Computed values

β-Si₃N₄(0001) functionalized with NH₂ at 6.0/nm² and NH at 6.0/nm², band of the N-H stretch of weakly hydrogen-bonded NH bonded to two Si (one mode per cell) at the reacting site before the step N-H* + Hf(NMe2)4 → N-Hf(NMe2)3* + HNMe2, 1.5 nm² surface cell; r2SCAN+rVV10 (remark: such values missed their lab check in r2SCAN+rVV10; rough for a hydrogen-bonded group); Morse-corrected vibrational frequency: 3221 cm⁻¹
a-SiO₂ (4.1 OH/nm²), band of the O-H stretch of hydrogen-bonded OH bonded to Si (the 2nd highest in wavenumber of 3 such; one mode per cell) at the reacting site before the step O-H* + O-Hf(C5H5)(NMe2)2* → (O)2Hf(C5H5)(NMe2)* + HNMe2 (earlier: HfCp(NMe2)3 binds at O-H and loses NMe2 as HNMe2), 1.5 nm² surface cell; r2SCAN+rVV10 (remark: such values missed their lab check in r2SCAN+rVV10; one small patch, and a learned potential made the glass; rough for a hydrogen-bonded group); Morse-corrected vibrational frequency: 3180 cm⁻¹